- ordered In0.5Al0.25Ga0.25S0.5Se0.5 (space group Pm, monoclinic): HSE06+D3(BJ) (remark: doubtful: it includes the strain energy of another functional's geometry) energy relative to the composition-weighted average of InGaSSe and InAlSSe in their Pm forms -10.51 meV per atom